{"formula": "ScHBr2", "sg": "P63/mmc", "xc": "DFT-r2SCAN", "bulk modulus B_0 [GPa]": 24}